{"compound": "monoclinic HfO2", "system": "nearest-neighbor F_O–La_Hf pair, charge -1, spin 1/2, on the O site with 3 Hf at a mean 2.08 Å, about C1 symmetry, nucleus: Hf with 7 O at 2.05 to 2.23 Å, 3.54 Å from the atom with the most spin", "method": "r²SCAN on HSE06 geometries", "remark": "this charge is never the stable one", "net spin on the atom (in its Voronoi cell) [electrons]": 0.013}
{"compound": "polar orthorhombic HfO2 (space group 29) with cation-site Y at 12.5% and compensating O vacancies on 3.12% of the O sublattice", "system": "in-plane cell vectors of the polar phase's (111) plane scaled by +2% biaxial strain, own orientation of lowest energy, one special quasi-random Hf28Y4O62 cell", "method": "HSE06 on r²SCAN+rVV10 geometries", "remark": "not checked against measurements", "highest filled level relative to the polar Pca21 film's (aligned at the anions) [eV]": 0.00, "lowest empty level relative to the polar Pca21 film's (aligned at the anions) [eV]": 0.00}
{"compound": "TaIr", "space_group": "Pmma", "system": "(110) top surface, current along [001], single crystal with fully diffuse surfaces", "method": "PBEsol + a Boltzmann size-effect model", "remark": "not checked against measurements; its bulk resistivity comes from a calculation that missed its lab check; the lattice has imaginary phonons at 295 K in one or more functionals", "thin-film resistivity at 295 K (5 nm thick) [μΩ cm]": 32.6, "thin-film resistivity at 295 K (10 nm thick) [μΩ cm]": 29.3, "thin-film resistivity at 295 K (20 nm thick) [μΩ cm]": 27.6}
{"compound": "cadmium telluride CdTe", "system": "Sb_Cd defect", "method": "DD-RSH-CAM", "remark": "a charge may not be stable; spin-orbit coupling matters here, and is left out; a lower state may be missing", "transition level above valence band (+2/+1) [eV]": 0.23, "transition level below conduction band (+2/+1) [eV]": 1.73}
{"compound": "wurtzite CdSe", "system": "Pt_Cd defect", "method": "HSE", "zero phonon line (electron capture at charge +1) [eV]": 1.04, "relaxation energy (electron capture at charge +1) [eV]": 0.30, "mean phonon energy (electron capture at charge +1) [meV]": 17, "lower bound on the Huang Rhys factor (electron capture at charge +1)": 17.4, "classical barrier to nonradiative capture (electron capture at charge +1) [eV]": 0.47, "emission peak if radiative (electron capture at charge +1) [eV]": 0.74}
{"compound": "substitutional P_Si near the interface of Si2N2O with an Si(001) substrate", "system": "3.5 Å from interface 1 on the Si side", "method": "HISS", "remark": "one site in one model; shallow levels aren't counted; includes a wider rearrangement of the stack", "stable charge across the gap of Si [e]": 1}
{"compound": "2H-MoS2", "system": "nearest-neighbor F_S–N_S pair, 2H polytype, at the measured lattice, charge -1, Cs symmetry, local vibrational mode: the 2nd highest of 5", "method": "GGA-PBEsol", "harmonic wavenumber [cm-1]": 597}
{"compound": "a-InGaZnO (In:Ga:Zn = 1:1:4)", "system": "O atom (neighbours Ga at 1.88 Å (which has 4 O), Zn at 2.00 Å (4 O), In at 2.21 Å (6 O), Zn at 2.35 Å (4 O)), defect-free, melt-quenched sample 6, broadened by 1 eV, energy scale aligned to the experimental peak of ZnO", "method": "LAK with a full core hole on r²SCAN geometries", "remark": "such values missed their lab check; a learned potential made the glass", "onset of the O K-edge absorption (where the cross-section reaches 0.25 Mb) [eV]": 532.09, "centroid of the O K-edge absorption (over 528 to 548 eV) [eV]": 538.46, "peak energy of the O K-edge absorption (1st of 3 peaks) [eV]": 533.8, "peak energy of the O K-edge absorption (2nd of 3 peaks) [eV]": 538.2, "peak energy of the O K-edge absorption (3rd of 3 peaks) [eV]": 544.5}
{"compound": "zinc-blende AlAs", "space_group": "F-43m", "system": "interstitial H, net spin 0 μB at charge +1 and 1 μB at charge 0", "method": "r²SCAN", "remark": "a lower electronic state was found; one charge is never the lowest (negative U); one vibration describes it poorly; from an extrapolated curve; such values missed their lab check", "Huang Rhys factor (charge 0, from the geometry of charge +1)": 28}
{"compound": "an extra K atom in amorphous WSi2", "system": "relaxed from the largest voids, mean over sites", "method": "PBEsol on r²SCAN geometries", "remark": "not checked against measurements; a learned potential made the glass", "solution energy (against bulk K) [eV]": 2.81}
{"compound": "sapphire (Al2O3)", "system": "Ta_i defect, charge +2, spin 1/2, about Ci symmetry, nucleus: Al with 6 O at 1.80 to 2.00 Å, 2.91 Å from the atom with the most spin, mean of 2 alike", "method": "r²SCAN on HSE06 geometries", "remark": "this charge is never the stable one; the sign means little, as η is near 1", "quadrupole coupling eQVzz/h of ²⁷Al [MHz]": 3.08}
{"compound": "Mo(110)/monoclinic HfO2(010)/Mo(110) with an excess of 5.6 O atoms nm⁻²", "system": "Mo atom (bonded to 1 O at 2.15 Å and 10 Mo at 2.56 to 3.19 Å; 2.2 Å from the defect's centre; in the electrode's outer plane) at an O vacancy (1.7 Å into the monoclinic HfO2(010) from the electrode's outer plane) in a stack", "method": "r²SCAN ΔSCF", "remark": "atoms' shifts narrowly missed their lab check; one small model of the interface", "core-level Mo 3d5/2 binding energy (from the Fermi level, calibrated to one measured line) [eV]": 227.90, "core-level Mo 3d binding-energy shift (relative to the mean line inside the electrode without the defect) [eV]": -0.23}